Simulation summary

When S2Se2SnZr (space group P-3m1, trigonal) is calculated with r²SCAN+D3(BJ), the electron band mass is 0.55 m0.